Simulation summary

compound & space group & system & functional & remark & surface energy [J/m2] \\
\hline
LaTeO4F (110) & C2/m & 11.8 Å film & LDA & doubtful: it includes the strain energy of another functional's geometry & 0.57 \\
YSc2Cu & Cmcm & (110) surface, 4.2 Å film & r2SCAN+rVV10 & - & 1.47 \\
magnesium lutetium germanide (MgLu2Ge2) & P4/mbm & (100) slab, 14.1 Å film & r²SCAN & - & 1.52 \\
Pd2Au8Ag & C2/m & (110) surface, 7.8 Å film & PET-MAD-S 1.6 (machine-learned potential) & - & 1.24 \\
Sc3GeTe2 & Fddd & (001) surface, 18.0 Å film & r²SCAN & - & 1.38 \\
intermetallic AgAuPdSn (110) & F-43m & 13.8 Å film & HSE06 & doubtful: it includes the strain energy of another functional's geometry & 0.73 \\
lead tin telluride (PbSn2Te3) & Immm & (100) slab, 4.5 Å film & r²SCAN & - & 0.17 \\
thallium tantalum selenide (TlTaSe3) & Pnma & (001) slab, 22.1 Å film & HISS & doubtful: it includes the strain energy of another functional's geometry & 0.09 \\
tantalum copper germanide (TaCuGe) & Pnma & (001) slab, 3.7 Å film & PET-OMAD-S (machine-learned potential) & - & 1.93 \\
palladium platinum germanide (Pd2PtGe2) & Cmc2_1 & (010) slab, 20.4 Å film & r2SCAN+SOC & - & 1.00 \\
ordered Ta2W0.5Mo2.5 (110) & P4/mmm & 6.8 Å film & MACE-MPA-0 (machine-learned potential) & - & 2.84 \\
YAsTe (001) & Pnma & 8.0 Å film & LDA & doubtful: it includes the strain energy of another functional's geometry & 1.07 \\